First-principles data

Compound; Symmetry; Method; Specific heat at constant volume at 298 K [J g⁻¹ K⁻¹]
K2NaCo(NO2)6; Fm-3, #202; r2SCAN+U; 0.844
Cs2RbF3 (cesium rubidium fluoride); I4/mmm, #139; r2SCAN meta-GGA; 0.356
NiMoO4 (nickel molybdenum oxide); Cmcm, #63; r2SCAN+U; 0.507
herderite (CaBe(PO4)F); -; r2SCAN meta-GGA; 0.781
NaErS2 (sodium erbium sulfide); R-3m, #166; r2SCAN meta-GGA; 0.365
Cs6PbS4 (cesium lead sulfide); P6_3mc, #186; r2SCAN+rVV10; 0.237
LaCuS2 (lanthanum copper sulfide); P2_1/c, #14; r2SCAN meta-GGA; 0.350
ZrS2 (zirconium sulfide); Fd-3m, #227; r2SCAN meta-GGA; 0.436
Ba3Mn2O8 (barium manganese oxide); R-3m, #166; r2SCAN+U; 0.397
HfZr3O8; P-1; r2SCAN meta-GGA; 0.388
CaAlSiO4F; C2/c, #15; r2SCAN meta-GGA; 0.753
ordered Ga0.2Al0.8P; Imm2, #44; r2SCAN meta-GGA; 0.621
Rb2(H3PO4)(SeO4); Pc; r2SCAN meta-GGA; 0.554
MgNb4O10 (magnesium niobium oxide); P1, #1; r2SCAN meta-GGA; 0.503
MgGa2Te4; I-4; r2SCAN+rVV10; 0.247
Cu2Mn3O8 (copper manganese oxide); C2/m, #12; r2SCAN+U; 0.557
NaBaP (sodium barium phosphide); P-62m, #189; r2SCAN+rVV10; 0.374
Cu2InAlS4; I-4; r2SCAN meta-GGA; 0.448
MgZnGeO4; P4_122, #91; r2SCAN meta-GGA; 0.569
LiLa4CuO8 (lithium lanthanum copper oxide); Cmmm, #65; r2SCAN meta-GGA; 0.383
orthorhombic AgSCN; -; r2SCAN meta-GGA; 0.475
GeAs2Te4; Pnma; r2SCAN+rVV10; 0.232
SrPdVO5; P-1; r2SCAN meta-GGA; 0.469
La4Ge3S12; R3c, #161; r2SCAN meta-GGA; 0.372
Ba3Hf2O7; I4/mmm; r2SCAN meta-GGA; 0.288
Zr2RuPdBi2 intermetallic; I-42d, #122; r2SCAN meta-GGA; 0.177
Ba2SrFe2O6 (barium strontium iron oxide); I4/mmm, #139; r2SCAN+U; 0.407
SrCa8As6 (strontium calcium arsenide); R-3, #148; r2SCAN+rVV10; 0.415
SmNbO4 (samarium niobium oxide); C2/c, #15; r2SCAN meta-GGA; 0.372
Ca6TiO8 (calcium titanium oxide); Fm-3m, #225; r2SCAN meta-GGA; 0.728
Ca3Cu2O4Br2; I4/mmm; r2SCAN+rVV10; 0.503
La2Si2O7; P21/c; r2SCAN meta-GGA; 0.436